Simulation summary

| formula | functional | remark | activation energy E$_a$ (reference: reactants adsorbed separately) [eV] |
|---|---|---|---|
| reaction Rh(CH2CHCHCH2)(Cp)* + O* → Rh(CH2CHCHCH)(Cp)* + OH* on Rh(111) | rev-vdW-DF2 | this method missed its lab check | 1.52 |
| reaction of adsorbed N(CH$_3$)$_2$ with adsorbed H$_2$O to form adsorbed HN(CH$_3$)$_2$ and OH on Mo(321) | r2SCAN+rVV10//rev-vdW-DF2 | the same calculation in rev-vdW-DF2 missed its lab check | 0.54 |
| elementary step CH$_2$* + O* → CH* + OH* on Ru(0001) | r2SCAN+rVV10//rev-vdW-DF2 | the same calculation in rev-vdW-DF2 missed its lab check | 1.40 |